{"formula": "pyrochlore Y2Mo2O7", "case": "at 15 GPa", "xc": "TM", "magnetic moment per atom [μB per atom]": 0.36}